Task: estimate the optB88-vdW//rev-vdW-DF2 result for IrF on Ir(111) with 3.9 preadsorbed CO per nm² (periodic surface cell of 1.03 square nanometres) (remark: the same calculation in rev-vdW-DF2 missed its lab check on clean surfaces).
Answer: formation energy referenced to solid Ir and gas-phase HF and H<sub>2</sub> 0.97 eV and shift in adsorption energy vs. the clean surface (positive if weaker) 0.40 eV

Task: estimate the rev-vdW-DF2 result for CCCCC adsorbed on θ-CuAl<sub>2</sub>(001) with Al termination (remark: this method missed its lab check; the surface itself rearranges).
Answer: formation energy referenced to gas-phase CH<sub>4</sub> and H<sub>2</sub> 8.69 eV

Task: estimate the DFT-HSE06 result for near-interfacial V_O in an amorphous Al<sub>2</sub>O<sub>3</sub>/InGaZnO<sub>4</sub> bilayer, both layers amorphous (interface 1, depth 1.2 Å into a-Al<sub>2</sub>O<sub>3</sub>, CN(Al) = 2, CN(Ga) = 1, Fermi energy at the a-InGaZnO<sub>4</sub> VBM, molecular O<sub>2</sub> as reference) (remark: one site in one model; includes a wider rearrangement of the stack; not converged with the cell's size; not checked against measurements).
Answer: formation energy, charge state +1 2.37 eV and formation energy, charge state 0 4.74 eV

Task: estimate the HISS result for fluorine incorporated in place of oxygen in an amorphous InGaZnO<sub>4</sub> network quenched at 270 kelvin per picosecond (E<sub>F</sub> = E<sub>C</sub>, relative to ½F<sub>2</sub> and ½O<sub>2</sub>, O site with neighbors Ga (1.88 Å), Ga (1.91 Å), Zn (2.09 Å) and In (2.28 Å) in the pristine host) (remark: a learned potential made the glass; not checked against measurements; one site in one model; may include the glass's own relaxation; the ion has left its site, so it's more like an interstitial near a neutral vacancy; includes a lasting rearrangement of the glass).
Answer: formation energy of the defect in the -1 charge state 0.48 eV

Q: What does RPBE//rev-vdW-DF2 give for NH<sub>2</sub>NH coadsorbed with EtCp on Ru(0001) (EtCp preadsorbed at 1.3 nm⁻²) (periodic surface cell of 1.59 square nanometres) (remark: the same calculation in rev-vdW-DF2 missed its lab check on clean surfaces)?
A: The formation energy referenced to gas-phase NH<sub>3</sub> and H<sub>2</sub> is 1.31 eV.

Task: estimate the DFT-HSE06 result for near-interfacial V_O in an amorphous ZrO<sub>2</sub>/Al<sub>2</sub>O<sub>3</sub> bilayer, both layers amorphous (interface 1, depth 0.1 Å into a-Al<sub>2</sub>O<sub>3</sub>, CN(Al) = 1, CN(Zr) = 2, Fermi energy at the a-ZrO<sub>2</sub> VBM, molecular O<sub>2</sub> as reference) (remark: one site in one model; the defect moves or rebonds away from this site; a lower structure may be missing; not checked against measurements).
Answer: formation energy, charge state +2 -3.42 eV

Q: What does RPBE//rev-vdW-DF2 give for CH on a C54 TiSi<sub>2</sub>(131) surface terminated by both Si and Ti atoms (indexed with a < b < c) (remark: the same calculation in rev-vdW-DF2 missed its lab check)?
A: The formation energy referenced to gas-phase CH<sub>4</sub> and H<sub>2</sub> is 1.21 eV.

Q: What does DFT-HSE06 give for F on O's site in amorphous In-Ga-Zn oxide (In:Ga:Zn = 5:1:6) (mean over 4 sites with 2 In + 1 Zn around the defect's anion, Fermi level at the conduction band minimum, against ½F2 and ½O2) (remark: a learned potential made the glass; not checked against measurements; some sites trap no further electrons; some of its traps are shallow in r2SCAN, and may ionise in a larger cell)?
A: The formation energy of the defect in the -1 charge state is 0.82 eV.

Q: What does optB88-vdW//rev-vdW-DF2 give for the CH<sub>2</sub>OH adsorbate on the Al/Co-terminated CoAl(110) facet (remark: the same calculation in rev-vdW-DF2 missed its lab check)?
A: The formation energy E<sub>f</sub> with respect to gaseous CH<sub>4</sub>, H<sub>2</sub>O and H<sub>2</sub> is 0.88 eV.

Q: What does HISS give for N on O's site in amorphous In-Ga-Zn oxide (In:Ga:Zn = 3:1:2) (at an O site originally bonded to In at 2.08 Å, In at 2.16 Å, In at 2.20 Å, In at 2.28 Å, Fermi level at the conduction band minimum, against ½N2 and ½O2) (remark: a learned potential made the glass; not checked against measurements, and a related check on crystals missed; one site in one model)?
A: The formation energy of the defect in the +1 charge state is 6.83 eV and the formation energy of the defect in the -1 charge state is 3.64 eV.

Task: estimate the r²SCAN+rVV10//rev-vdW-DF2 result for the SiF<sub>3</sub>/Mo(321) adsorption system (remark: the same calculation in rev-vdW-DF2 missed its lab check).
Answer: formation energy E<sub>f</sub> with respect to gaseous HF, SiH<sub>4</sub> and H<sub>2</sub> -5.81 eV

Task: estimate the RPBE//rev-vdW-DF2 result for BC adsorbed on Al-terminated γ-TiAl(110) (remark: the same calculation in rev-vdW-DF2 missed its lab check).
Answer: formation energy E<sub>f</sub> with respect to gaseous BH<sub>3</sub>, CH<sub>4</sub> and H<sub>2</sub> 0.86 eV

Q: What does HSE06 (relaxed in HSE06) give for fluorine substituting for oxygen in amorphous indium gallium zinc oxide (In:Ga:Zn = 3:1:1) (Fermi level at the conduction band edge, reference states ½F<sub>2</sub> and ½O<sub>2</sub>, oxygen site with original nearest neighbors Zn (1.92 Å) and In (2.06, 2.08 Å)) (remark: a learned potential made the glass; not checked against measurements; one site in one model; the ion has left its site, so it's more like an interstitial near a neutral vacancy)?
A: The formation energy of the defect in the -1 charge state is -0.29 eV.

Task: estimate the DD-PBE0 result for a single N-for-O substitution in amorphous-phase In<sub>2</sub>O<sub>3</sub> (O site, host d(O–In) = 2.06, 2.13, 2.21, 2.44 Å, E<sub>F</sub> = E<sub>CBM</sub>, μ = ½E(N<sub>2</sub>) and ½E(O<sub>2</sub>)) (remark: a learned potential made the glass; not checked against measurements, and a related check on crystals missed; a single hole may be bound too weakly; one site in one model).
Answer: formation energy of the defect in the 0 charge state 4.92 eV

Task: estimate the RPBE//rev-vdW-DF2 result for CHCC* on Al-terminated Al<sub>3</sub>Ta(110) (remark: the same calculation in rev-vdW-DF2 missed its lab check).
Answer: formation energy referenced to gas-phase CH<sub>4</sub> and H<sub>2</sub> 4.87 eV

Q: What does HISS give for nitrogen substituting for oxygen in amorphous indium gallium zinc oxide (In:Ga:Zn = 4:2:3) (O site, original bond lengths 2.08 Å (Zn) and 2.11, 2.18, 2.21 Å (In), Fermi energy at the CBM, relative to ½N<sub>2</sub> and ½O<sub>2</sub>) (remark: a learned potential made the glass; not checked against measurements, and a related check on crystals missed; a single hole may be bound too weakly; one site in one model)?
A: The formation energy of the defect in the 0 charge state is 5.13 eV.

Q: What does DFT-r2SCAN give for one F atom replacing one O atom in amorphous In-Ga oxide (In:Ga atomic ratio 1:2) (O site, d(Ga–O) = 1.86, 1.87, 2.06 Å in the defect-free cell, E<sub>F</sub> = E<sub>CBM</sub>, chemical potentials from ½F<sub>2</sub> and ½O<sub>2</sub>) (remark: a learned potential made the glass; not checked against measurements; one site in one model)?
A: The formation energy of the defect in the +1 charge state is -0.95 eV.

Q: What does rev-vdW-DF2 give for the PCH<sub>3</sub>/Cu(111) adsorption system (remark: this method missed its lab check)?
A: The formation energy E<sub>f</sub> with respect to gaseous CH<sub>4</sub>, PH<sub>3</sub> and H<sub>2</sub> is -0.31 eV.

Task: estimate the DFT-r2SCAN result for the neutral Nb vacancy (VNb) in diniobium nitride (space group P-31m, #162) (rich conditions defined by equilibrium with the elemental solids or by vacancy formation energies falling to zero, other intermetallic or compound phases disregarded) (remark: not checked against measurements).
Answer: formation energy under Nb-rich conditions 2.93 eV and formation energy under N-rich conditions 1.35 eV

Q: What does HISS give for oxygen interstitial defect in amorphous In-Ga-Zn oxide of metal composition In:Ga:Zn = 4:1:1 (at a site where it rests at charge 0 as a peroxide ion, with O bonded to Ga at 1.89 Å, In at 2.26 Å, and O bonded to Zn at 1.98 Å, In at 2.21 Å, Ga at 2.21 Å, Fermi level at the conduction band minimum, against ½O2) (remark: a learned potential made the glass; not checked against measurements, and a related check on crystals missed; a single hole may be bound too weakly; one site in one model; includes a lasting rearrangement of the glass)?
A: The formation energy of the defect in the -1 charge state is -0.63 eV.

Task: estimate the DFT-r2SCAN result for a V_O defect in the vicinity of the polar-face 4H-SiC/nitrided SiO<sub>2</sub> interface (2.3 Å into the amorphous SiO2 from interface 2, the C face, (000-1), of 4H-SiC against nitrided SiO2, at a site bonded to 2 Si, Fermi level at the VBM of 4H-SiC, against O2 molecules) (remark: one site in one model; not converged with the cell's size; not checked against measurements).
Answer: formation energy, charge state +2 4.52 eV

Task: estimate the r²SCAN+rVV10//rev-vdW-DF2 result for cyclo[C(CH<sub>2</sub>CH<sub>3</sub>)CH<sub>2</sub>CH<sub>2</sub>CH<sub>2</sub>CH<sub>2</sub>]* on Ni(111) (remark: the same calculation in rev-vdW-DF2 missed its lab check; some starts fell apart, so it may be short-lived).
Answer: formation energy referenced to gas-phase CH<sub>4</sub> and H<sub>2</sub> 5.48 eV

Q: What does RPBE//rev-vdW-DF2 give for adsorbed atomic P on Si-terminated NbSi<sub>2</sub>(10-12) (remark: the same calculation in rev-vdW-DF2 missed its lab check)?
A: The formation energy referenced to gas-phase PH<sub>3</sub> and H<sub>2</sub> is -1.12 eV.

Q: What does DFT-HSE06 give for interstitial O in non-crystalline Ga<sub>2</sub>O<sub>3</sub> (E<sub>F</sub> = E<sub>c</sub>, μ = ½E(O<sub>2</sub>), O_a–O_b peroxo species when q = 0, r(O_a–Ga) = 1.95, 2.01 Å, r(O_b–Ga) = 2.02, 2.13 Å) (remark: a learned potential made the glass; not checked against measurements, and a related check on crystals missed; one site in one model)?
A: The formation energy of the defect in the 0 charge state is 1.28 eV and the formation energy of the defect in the -2 charge state is -1.69 eV.